formula & space group & case & method & result \\
\hline
cubic GeTe & Fm-3m & temperature: 300, bands: hse06, doping: 19 & Boltzmann transport with scattering in proportion to the density of states (r2SCAN's bands fitted to HSE06's, with spin-orbit coupling) & n-type Seebeck coefficient S (10¹⁹ cm⁻³, 300 K, DOS-proportional scattering) -67 μV K⁻¹; Seebeck coefficient α at n$_h$ = 10¹⁹ cm⁻³ and T = 300 K with relaxation time τ ∝ 1/DOS 36 μV K⁻¹ \\
Sc$_7$As$_5$Te$_2$ & R$\bar{3}$m & spin-orbit: if heavy & the bands' velocities (r2SCAN, with PBEsol's spin-orbit correction) & Drude plasma energy at the r2SCAN level, with any correction for the spin-orbit interaction 2.71 eV \\
Cs$_2$CaH$_4$ & I4/mmm & - & HSE06 & E$_{form}$ -0.38 eV per atom \\
CuTaMoO6 & P21 & - & r²SCAN & shear elastic modulus 68 GPa; Young's modulus E 177 GPa \\
In6MoO12 & R-3 & temperature: 900, bands: hse06, carriers: electrons, doping: 19 & strained cells' stresses (r2SCAN) & longitudinal elastic modulus (AMSET input) 262 GPa \\
Ga$_3$OCl$_5$ & P$\bar{1}$ & - & r²SCAN & mean atomic volume 26.7 Å3/atom \\
GaSi$_2$AsTe$_6$ & R3 & temperature: 600, bands: hse06, carriers: holes, doping: 19 & r2SCAN's bands fitted to HSE06's (with spin-orbit coupling) & band gap used in the calculation (HSE06 with spin-orbit coupling) 0.69 eV \\
CrSi$_2$O$_5$ & Pnma & temperature: 300 & Boltzmann equation in r2SCAN & mean ratio of phonon line width to phonon frequency at room temperature (DFT-BTE, r2SCAN) 2.27 %; ratio of coherence conductivity κ$_c$ to total lattice thermal conductivity κ$_L$ at room temperature (BTE with the r2SCAN functional) 10.65 % \\
thallium metaphosphate(102) surface & P$\bar{4}$2$_1$c & - & r²SCAN & surface energy γ 0.14 J m-2 \\
SrWO4 & I41/amd & (110) surface & r2SCAN+rVV10 & surface energy γ 0.66 J m-2 \\
bismuth disulfide & C2/m & - & r2SCAN+rVV10 & κ$_L$ along a at room temperature (BTE, r2SCAN) 1.60 W/mK; phonon thermal conductivity along b at room temperature from r²SCAN Boltzmann transport calculations 2.47 W/mK; κ$_L$,c(300 K) from DFT (r2SCAN) + phonon BTE 1.11 W/mK; phonon MFP at 50% of cumulative κ$_L$ at room temperature from the Boltzmann transport equation with r2SCAN 18.8 nm; isotope-pure κ$_{ph}$ at room temperature, averaged over directions (BTE, r2SCAN) 1.60 W/mK; four-phonon contribution to the total scattering rate of heat-carrying phonons at room temperature (BTE, r2SCAN) 14.0 % \\
FeSeS & P21/c & - & DD-r2SCANH with spin-orbit coupling & theoretical band gap 1.48 eV \\
ordered SnTe$_{0.8}$Se$_{0.2}$(112) surface & I4/m & - & r2SCAN+rVV10 & surface energy γ 0.37 J m-2 \\
RbHfON & Pbca & - & r²SCAN & theoretical density 6.05 g/cm^3; formation energy ΔE$_{cp}$ relative to the most competing phases 109 meV/atom; crystal binding energy relative to isolated atoms 5.72 eV per atom \\
BiZn(OH)Te$_2$·3H$_2$O & Cm & - & HSE06 & theoretical band gap 1.73 eV \\
KTlRe$_2$O$_8$ & P$\bar{1}$ & - & r²SCAN & shear elastic modulus 10 GPa; Young's modulus E 28 GPa \\